First-principles data

Calculations on an ordered monolayer of the amine C6H7N (R-NH2 → RNH2*, R = phenyl) on bare (111)-oriented nickel surface (3.21 molecules/nm², 1 per cell) with r2SCAN+rVV10 on rev-vdW-DF2 geometries (remark: this kind of calculation missed its lab check; such changes were mostly too negative) yield a coating-induced work function change of -1.94 eV.